DFT results

Q: What does PBEsol on HSE06 geometries give for a complex of a substitutional carbon impurity and a substitutional sulfur impurity (C_Ge–S_Ge) in diamond-cubic Ge (at the measured lattice, charge +1, spin 1/2, about C3v symmetry, nucleus: S with 3 Ge at 2.40 Å, part of the defect, 3.29 Å from the atom with the most spin) (remark: the isotropic part lacks core polarization)?
A: The isotropic ³³S hyperfine coupling a is 28.8 MHz and the axial ³³S hyperfine coupling b (A∥ = a + 2b) is 0.44 MHz.

Q: What does HSE06 ΔSCF on r2SCAN geometries give for a complex of carbon at the oxygen position and sulfur at the oxygen position (C_O–S_O) in monoclinic HfO₂ (P2₁/c, No. 14) (charge +2, on the O site with 3 Hf at 2.04 to 2.14 Å, atom: Hf with 5 O at 2.06 to 2.36 Å, 1 C at 2.16 Å and 1 S at 2.41 Å, 2.2 Å from the defect) (remark: such values missed their lab check, which had only other elements; the frozen core may make Hf's shifts 10 to 20% too large)?
A: The core-level Hf 4f binding-energy shift (relative to the perfect crystal) is -0.45 eV.

Q: What does rev-vdW-DF2//r2SCAN+rVV10 give for the etch step (*Si)SiI3 + I(g) → *Si• + SiI4(g) (I• breaking the last Si-Si back bond; once the site has reacted with 2 HI) on Si(111) with one H bonded to every outermost Si atom (1.15 nm² supercell) (remark: not checked against measurements; without the halogen atom's spin-orbit coupling)?
A: The adsorption energy before reaction (negative if bound) is -0.69 eV.

Task: estimate the r2SCAN-D4/SMD//B3LYP-D4 result for the oxidative attack of H₂O₂ on the Ga–Sb bond of the GaCl₂(H₂O)–SbH₂ cluster model of GaSb in water (3 further explicit waters, etchant at 1 mol/L, a second alternative to the lowest path found, multistep oxidation) (remark: this method missed its lab check; the vibrations don't confirm a saddle; the metal has fewer neighbors than in many solids, so may react far more easily than its film; the metal may hold too few waters; ωB97M-V's barriers on metals are below measured ones).
Answer: Gibbs energy barrier at 25 °C (largest rise from the reactants or any minimum reached first) 51.1 kJ/mol

Q: What does transition-state theory on r2SCAN+rVV10 give for the reaction SiH4(g) → SiH3* + H* (dissociative adsorption; SiH3 goes to the P atom and H to the In atom) at two bonded surface atoms (bare In and bare P) on bare InP(111)A-(2×2) (1.80 nm² supercell) (remark: this method missed its lab check on barriers)?
A: The log10 of the rate of crossing the barrier in s⁻¹ (from the gas at 1 Torr, per free site, 400 °C) is -3.0, the log10 of the rate of crossing the barrier in s⁻¹ (from the gas at 1 Torr, per free site, 550 °C) is -1.9, the log10 of the rate of crossing the barrier in s⁻¹ (from the gas at 1 Torr, per free site, 700 °C) is -1.1 and the log10 of the rate constant of crossing the barrier in s⁻¹ (from the adsorbed state, 400 °C) is 4.1.

Task: estimate the DFT-HSE06 result for lithium at the gallium position (Li_Ga) in ordered Ga₀.₅Al₀.₅Sb (P4̄m2, No. 115) (ordered alloy, elemental reference states for all atomic chemical potentials) (remark: not checked against measurements).
Answer: formation energy with Fermi level in mid gap 0.62 eV, most stable charge with Fermi level in mid gap -2 e, formation energy with Fermi level at valence band top (charge -1) 1.30 eV and formation energy with Fermi level at valence band top (charge -2) 1.72 eV

Task: estimate the RPBE result for GaSb (F4̄3m, No. 216) (uniaxial deformation normal to the (110) planes, Poisson effect suppressed).
Answer: true tensile stress (at 1.2% tensile strain) 0.93 GPa, true tensile stress (at 3% tensile strain) 2.21 GPa, true tensile stress (at 6% tensile strain) 4.00 GPa, true tensile stress (at 9% tensile strain) 5.43 GPa, true tensile stress (at 12% tensile strain) 6.53 GPa and true tensile stress (at 15% tensile strain) 7.32 GPa

Task: estimate the r2SCAN ΔSCF result for the metal atom (of those within 4 Å) whose 1s level changes most at an O vacancy (charge +2) in a-In–Ga–Zn–O with cation ratio In:Ga:Zn = 3:1:1 (remark: not checked against measurements; a learned potential made the glass; without the cell's charged background, about 0.2 eV higher per unit of positive charge; some sites aren't minima in HSE06; some sites include a lasting rearrangement of the glass).
Answer: core-level In 3d binding-energy shift (relative to its element's mean in the defect-free film, mean over 23 sites where that is In) 0.49 eV, core-level In 3d binding-energy shift (relative to its element's mean in the defect-free film, lowest of 23 sites where that is In) 0.08 eV, core-level In 3d binding-energy shift (relative to its element's mean in the defect-free film, highest of 23 sites where that is In) 0.94 eV, core-level In 3d binding-energy shift (relative to its element's mean in the defect-free film, mean over the 8 sites where it's bonded to 4 O) 0.71 eV and core-level In 3d binding-energy shift (relative to its element's mean in the defect-free film, mean over the 14 sites where it's bonded to 5 O) 0.34 eV

Q: What does DFT-r2SCAN give for a complex of sodium at the tin position and an interstitial hydrogen atom (Na_Sn–Hᵢ) in tetragonal SnO (defect charge of 0)?
A: The Bader charge of O (one atom 1.3 Å from the defect's centre) is -1.31 e, the Bader charge of O (one atom 2.3 Å from the defect's centre) is -1.32 e, the Bader charge of Sn (one atom 2.9 Å from the defect's centre) is 1.32 e, the Bader charge of O (one atom 2.9 Å from the defect's centre) is -1.32 e, the Bader charge of Sn (one atom 3.2 Å from the defect's centre) is 1.33 e and the Bader charge of O (one atom 3.2 Å from the defect's centre) is -1.33 e.

Q: What does HSE06 (partly with r2SCAN force constants) + T-matrix give for selenium at the oxygen position (Se_O) in rutile SnO₂ (charge state 0, optimized geometry with off-center Se) (remark: not checked against measurements)?
A: The lowest resonant phonon-scattering frequency (sharp or broad, from the scattering phase shifts) is 2.7 THz.

Q: What does rev-vdW-DF2//r2SCAN+rVV10 give for the reaction NH2(surface) + HBr(g) → Br(surface) + NH3(g) on β-Si₃N₄(101̄0) with 4.5 NH₂ and 4.5 NH per nm², after replacing 4.5 NH₂ per nm² by Br (1.32 nm² supercell) (remark: not checked against measurements)?
A: The mean reaction energy (from zero up to this coverage) is -0.02 eV and the mean reaction energy (from 3.0 per nm² up to this coverage) is 0.08 eV.

Q: What does r2SCAN+rVV10//rev-vdW-DF2 give for the reaction Ru(dmbd)(CO)3* → Ru(dmbd)(CO)2* + CO* on Al-terminated RuAl(100) precovered with 22.3 Ru per nm² (1.61 nm² cell, dmbd: 2,3-dimethylbutadiene) (remark: the same calculation in rev-vdW-DF2 missed its lab check on clean surfaces' barriers; may include the slab's own magnetism; the search may have missed a lower arrangement of the layer)?
A: The energy of the transition state relative to the gas-phase reactant is -5.37 eV.